First-principles data

AlB2-type ScB2 | r2SCAN (remark: doubtful: it includes the strain energy of another functional's geometry) | formation energy per atom -0.91 eV per atom; vs observed: formation enthalpy -307 kJ/mol (AlB2 type, solution calorimetry)